DFT results

compound & space group & system & theory & remark & result \\
\hline
Cl5 Fe1 Tl3 & #69 & - & DFT-PBEsol & - & lattice parameter along the a axis 11.56 Å; cell parameter along the b axis 11.56 Å; lattice constant c 14.49 Å \\
Ga2 In3 P3 Sb2 & #8 & zinc incorporated on the gallium sublattice (next to 2 P and 2 Sb), 1 out of 6 & DFT-r2SCAN & - & lattice parameter along the a axis 14.07 Å; cell parameter along the b axis 4.141 Å; lattice constant c 10.39 Å; average bond length at the dopant site (4 nearest neighbors) 2.504 Å; change in cell volume per atom -0.573 % \\
xifengite (Fe5Si3) & - & gold incorporated on the silicon sublattice, 1 out of 12 & DFT-r2SCAN & - & lattice parameter along the a axis 6.797 Å; lattice constant c 4.667 Å; average bond length at the dopant site (11 nearest neighbors) 2.613 Å; change in cell volume per atom 3.462 % \\
ScZrCoGe2 & C2/m & - & DFT-r2SCAN & - & lattice parameter along the a axis 10.02 Å; cell parameter along the b axis 3.966 Å; lattice constant c 9.562 Å; β (conventional cell) 118.4 deg \\
HfV2O7 & Pa-3 & Lu substituting for Hf, 1 in 4 & DFT-r2SCAN & - & lattice parameter along the a axis 8.940 Å; average bond length at the dopant site (6 nearest neighbors) 2.185 Å; change in cell volume per atom 2.288 % \\
BaFe2P2O8 & R-3 & As substituting for P, 1 in 8 & DFT-r2SCAN & - & lattice parameter along the a axis 4.855 Å; lattice constant c 23.70 Å; average bond length at the dopant site (4 nearest neighbors) 1.695 Å; change in cell volume per atom 0.998 % \\
Ir3 Sn4 & #166 & - & DFT-r2SCAN & - & lattice parameter along the a axis 4.171 Å; lattice constant c 28.35 Å; mass per unit volume 12.27 g cm⁻³; ⟨dNN⟩ 2.680 Å; min. internuclear distance 2.640 Å \\
W3MoN4 & Pmn21 & - & DFT-r2SCAN & - & lattice parameter along the a axis 5.749 Å; cell parameter along the b axis 5.718 Å; lattice constant c 4.945 Å; mass per unit volume 14.37 g cm⁻³; ⟨dNN⟩ 2.168 Å; min. internuclear distance 2.157 Å \\
CuB4O7 & Cmcm & Si substituting for B (site 2 of 2), 1 in 16 & DFT-r2SCAN & - & lattice parameter along the a axis 10.94 Å; cell parameter along the b axis 6.546 Å; lattice constant c 5.161 Å; average bond length at the dopant site (4 nearest neighbors) 1.606 Å; change in cell volume per atom 3.456 % \\
Co1 Ir3 & #44 & manganese incorporated on the cobalt sublattice, 1 out of 9 & DFT-PBEsol & - & lattice parameter along the a axis 2.694 Å; cell parameter along the b axis 8.554 Å; lattice constant c 4.633 Å; average bond length at the dopant site (12 nearest neighbors) 2.660 Å; change in cell volume per atom -0.071 % \\
Ag2 Au9 Mn1 & #123 & - & DFT-PBEsol & not the ground state & lattice parameter along the a axis 4.079 Å; lattice constant c 12.06 Å \\
double perovskite Sr2AlNbO6 & - & gold incorporated on the aluminum sublattice, 1 out of 4 & DFT-r2SCAN & - & lattice parameter along the a axis 7.879 Å; average bond length at the dopant site (6 nearest neighbors) 2.090 Å; change in cell volume per atom 3.571 % \\
NaCl-type InTe & - & gold incorporated on the indium sublattice, 1 out of 16 & DFT-r2SCAN & - & lattice parameter along the a axis 6.195 Å; average bond length at the dopant site (6 nearest neighbors) 3.023 Å; change in cell volume per atom -1.553 % \\
I2 O2 Sr2 Zn1 & #12 & antimony incorporated on the zinc sublattice, 1 out of 6 & DFT-HSE06 & - & lattice parameter along the a axis 11.85 Å; cell parameter along the b axis 4.176 Å; lattice constant c 8.612 Å; average bond length at the dopant site (2 nearest neighbors) 2.126 Å; change in cell volume per atom 1.440 % \\
Al1 As2 In3 Sb2 & #8 & germanium incorporated on the antimony sublattice (site 1 of 4), 1 out of 8 & DFT-r2SCAN & - & lattice parameter along the a axis 28.88 Å; cell parameter along the b axis 4.349 Å; lattice constant c 7.632 Å; average bond length at the dopant site (4 nearest neighbors) 2.596 Å; change in cell volume per atom -1.373 % \\
Se1 Te1 Y2 & #160 & - & DFT-r2SCAN & - & lattice parameter along the a axis 4.111 Å; lattice constant c 21.79 Å \\
InCr4NiSe8 & I-4m2 & As substituting for Se (next to 3 Cr and 1 Ni), 1 in 16 & DFT-PBEsol & doubtful & lattice parameter along the a axis 7.339 Å; lattice constant c 10.38 Å; average bond length at the dopant site (4 nearest neighbors) 2.408 Å; change in cell volume per atom -1.209 % \\
Cu1 Pt2 & #63 & - & DFT-r2SCAN & - & lattice parameter along the a axis 3.783 Å; cell parameter along the b axis 11.57 Å; lattice constant c 3.882 Å; mass per unit volume 17.74 g cm⁻³; ⟨dNN⟩ 2.660 Å; min. internuclear distance 2.649 Å \\
Ni1 P1 Zr4 & #124 & - & DFT-r2SCAN & - & lattice parameter along the a axis 6.450 Å; lattice constant c 5.350 Å \\
Ga2S3 & I41md & Ge substituting for Ga, 25% Ge & DFT-r2SCAN & - & lattice parameter along the a axis 6.809 Å; lattice constant c 11.08 Å; average bond length at the dopant site (4 nearest neighbors) 2.423 Å; change in cell volume per atom 4.851 % \\
alpha′-Ag3In & - & silicon incorporated on the indium sublattice, 1 out of 8 & DFT-r2SCAN & - & lattice parameter along the a axis 4.171 Å; average bond length at the dopant site (12 nearest neighbors) 2.898 Å; change in cell volume per atom -1.018 % \\
As1 Cr3 Cu2 S8 & #166 & - & DFT-r2SCAN & - & lattice parameter along the a axis 6.962 Å; lattice constant c 17.36 Å \\
Ge2SiN4 & R3m & B substituting for Si (4-fold site), 1 in 4 & DFT-r2SCAN & - & lattice parameter along the a axis 5.660 Å; lattice constant c 13.90 Å; average bond length at the dopant site (4 nearest neighbors) 1.731 Å; change in cell volume per atom -1.897 % \\
Ba1 K2 Mo2 O8 & #166 & niobium incorporated on the molybdenum sublattice, 1 out of 4 & DFT-r2SCAN & - & lattice parameter along the a axis 6.016 Å; lattice constant c 21.48 Å; average bond length at the dopant site (4 nearest neighbors) 1.848 Å; change in cell volume per atom 0.803 % \\